Calculated properties

Compound & Space group & Case & Functional & Remark & Result \\
\hline
AlAs3Ga3Sb & Pm, No. 6 & - & mBJ & - & hole effective mass mh* harmonically averaged over directions 0.186 m_e \\
AlN3Sc2 & C2/m, No. 12 & - & GGA-PBEsol & doubtful: the gap is so narrow that the bands may be inverted & hole effective mass mh* harmonically averaged over directions 0.349 m_e \\
half-Heusler NiSbSc & F-43m, No. 216 & - & GGA-PBEsol & doubtful: the gap is so narrow that the bands may be inverted & hole effective mass mh* harmonically averaged over directions 0.355 m_e \\
MgO & - & (001)-plane biaxial strain: +2.4% & PBEsol+D3(BJ) & - & hole effective mass mh* harmonically averaged over directions 0.826 m_e; elastic strain energy 10.33 meV per atom; mean biaxial stress (tension positive) 7.564 GPa \\
ordered Sc0.6In0.4N & I4/mmm, No. 139 & +0.75% [001] uniaxial strain & GGA-PBE & - & hole effective mass mh* harmonically averaged over directions 0.537 m_e; elastic strain energy 0.425 meV per atom; axial stress under uniaxial loading (tensile positive) 1.615 GPa \\
PtTe2 & - & freestanding sheet, uniaxial Δa/a0 = +0.75%, with a the shortest lattice vector & PBE+SOC & - & hole effective mass mh* harmonically averaged over directions 0.377 m_e \\
4H-S2Sn & - & - & PBE+D3(BJ) & - & hole effective mass mh* harmonically averaged over directions 0.756 m_e \\
CsPt2Se3 & R-3m, No. 166 & (0001)-plane biaxial strain: +1% & GGA-PBE & - & hole effective mass mh* harmonically averaged over directions 0.980 m_e \\